Computed values

Si substituting for Ni at the coincidence interface of Si-terminated NiSi2(111) with Ta-terminated WC-type TaN(0001), interface area per antisite atom 0.88 nm², commensurate at 7:12 surface cells, 10.9° twist, TaN strains -1% / -1% | r2SCAN (remark: not checked against measurements; an idealized interface, with no sites tried inside the TaN; the host has moments that may be an artifact; the conductor would break within itself first) | ΔE_seg^s, bulk NiSi2 substitutional site → NiSi2 fracture surface, antisite atom (negative if segregation is favored): -0.97 eV
Ni substituting for Si at the metastable form of the coincidence interface of Si-terminated NiSi2(111) with N-terminated TiN(111), interface area per antisite atom 0.88 nm², commensurate at 7:12 surface cells, 10.9° twist, TiN strains -2.8% / -2.8% | r2SCAN (remark: not checked against measurements; an idealized interface, with no sites tried inside the TiN; the clean interface may be only metastable; the conductor would break within itself first; the fracture surfaces are metastable) | ΔE_seg^s, bulk NiSi2 substitutional site → NiSi2 fracture surface, antisite atom (negative if segregation is favored): 0.33 eV
Ni substituting for Si at the metastable form of the coincidence interface of Si-terminated NiSi2(111) with O-terminated α-quartz SiO2(0001), interface area per antisite atom 0.88 nm², commensurate at 7:4 surface cells, 19.1° twist, SiO2 strains 2.4% / 2.4% | r2SCAN (remark: not checked against measurements; an idealized interface, with no sites tried inside the SiO2; the partner has distorted; the clean interface may be only metastable; the fracture surfaces are metastable; the conductor would break within itself first; the bare oxygen-rich face may have a lower form) | ΔE_seg^s, bulk NiSi2 substitutional site → NiSi2 fracture surface, antisite atom (negative if segregation is favored): -0.40 eV